| Compound | Space group | Theory | Remark | Energy relative to the composition-weighted average of W3MoTe8 and W3MoSe8 in their Pm forms [meV per atom] |
|---|---|---|---|---|
| monoclinic ordered W0.75Mo0.25Te1.75Se0.25 | Pm | GGA-PBE | doubtful: it includes the strain energy of another functional's geometry | 21.22 |